| crystal | symmetry | method | volume per atom [A^3/atom] |
|---|---|---|---|
| hexagonal Zr2W3N5 | P-6m2 | SCAN | 10.9 |